{"compound": "Y2NBi", "space_group": "P4/nmm", "method": "r²SCAN+SOC", "V/N [Å3/atom]": 23.4}
{"compound": "ordered Cs0.5Na0.5I", "space_group": "P4/nmm", "method": "r²SCAN", "V/N [Å3/atom]": 48.1}
{"compound": "Hg2 Se3 Zn1", "space_group": "Cm", "method": "GGA-PBEsol", "V/N [Å3/atom]": 26.6}
{"compound": "Al1 K1 Si1", "space_group": "P-6m2", "method": "GGA-PBEsol", "remark": "doubtful: two programs disagree under PBEsol", "V/N [Å3/atom]": 27.9}
{"compound": "ordered In0.25Al0.75N", "space_group": "R3m", "system": "+3.6% equibiaxial strain in (0001)", "method": "CHGNet 0.3.0 (machine-learned potential)", "V/N [Å3/atom]": 12.5}
{"compound": "Bi2 O6 Sr1 Zr1", "space_group": "R3", "system": "external pressure of 6 GPa", "method": "AM05", "V/N [Å3/atom]": 14.7}
{"compound": "Nb1 Ru3", "space_group": "R-3m", "method": "GGA-PBEsol", "V/N [Å3/atom]": 14.3}
{"compound": "KAl2F7", "space_group": "Cmmm", "method": "SevenNet-0+D3(BJ) (machine-learned potential)", "V/N [Å3/atom]": 11.2}